Crystal; Case; Functional; Remark; Stable charge state q at E_F = E_V (amorphous La2O3) [e]; Equilibrium charge state at E_F = E_C in a-La2O3 [e]
hydrogen interstitial near the heterointerface of an amorphous La2O3 film on amorphous HfO2; 0.7 Å into the amorphous La2O3 from interface 1, bonded to 1 O at charge +1, bonded to 1 Hf + 2 La at charge -1; r²SCAN; "one site in one model; shallow levels aren't counted; its depth differs with its charge"; 1; -1
an O vacancy with added 2 F near the interface of amorphous La2O3 on amorphous SiO2; 0.5 Å into the amorphous La2O3 from interface 1; HSE06; "one site in one model; shallow levels aren't counted"; 0.00; -2